Q: What does hybrid DFT (HSE06) give for Eu(SO4)(OH) in P21/c?
A: The computed VBM–CBM gap is 2.99 eV.

Q: What does r²SCAN+rVV10 give for K$_{2}$MgBr$_{6}$ in C2/m, monoclinic?
A: The real part ε$_{1}$ of the complex permittivity for 633 nm light is -0.29 and the ε″(633 nm) is 0.32.